Ru2Ir9Co (P4/mmm); GGA-PBEsol; density of states within about 0.4 eV of the Fermi level 0.963 states/eV per atom; spin polarisation near the Fermi level -0.53 %
orthorhombic SrHf2N3 (Immm), V_N[0] (4-fold site), 30-atom supercell, referenced to the pure elements; r²SCAN (remark: doubtful); formation energy 4.3 eV
Sr4RhAg, (010) thin film, approximately 14 Å thick, indexed in the unit cell of the ordered structure; vdW-DF-C09; density of states within about 0.2 eV of the Fermi level 0.591 states/eV per atom
(1 1 0) tetragonal CoCu3Al4 surface (P4/mmm), 4.1 Å thick film; r²SCAN+rVV10; magnetic moment 0.1 μB per atom
Y6N5F, (010) thin film, around 10 Å thick, {110} surface in the parent cubic setting, substitutional In on the outermost Y sites; mBEEF; density of states within about 0.2 eV of the Fermi level 0.123 states/eV per atom
(10-10) hexagonal Sc3Rh2PdGa3 surface (P-62m), 6.2 Å thick film; HSE06; work function 3.5 eV
(10-10) rhombohedral SrMg2Ag2Sn2 surface (R-3m), 6.8 Å thick film; HSE06; theoretical band gap 0.0 eV
monoclinic Hf4Ti2SiGe3 (Cm); MACE-MPA-0 (machine-learned potential); transverse speed of sound in a polycrystal 2.631 km/s; elastic Debye temperature 333.6 K